Simulation summary

compound; space group; case; theory; remark; isotropic ¹¹⁵In hyperfine coupling a [MHz]; axial ¹¹⁵In hyperfine coupling b (A∥ = a + 2b) [MHz]
zinc-blende InP; F-43m; P on In's site next to a vacancy of In, charge 0, spin 1/2, about Cs symmetry, nucleus: In with 4 P at 2.55 to 2.58 Å, 2.55 Å from the atom with the most spin, mean of 2 alike; HSE06; "a lower, rearranged state exists; the isotropic part lacks core polarization"; -95.9; 2.86
bixbyite In2O3; Ia-3, cubic; Pd substitutional on In (Pd_In), charge 0, spin 1/2, on the In site with 6 O at a mean 2.18 Å, about Ci symmetry, nucleus: In with 6 O at 2.12 to 2.23 Å, 3.81 Å from the atom with the most spin, mean of 2 alike; PBEsol on HSE06 geometries; the isotropic part lacks core polarization; 20.6; 0.49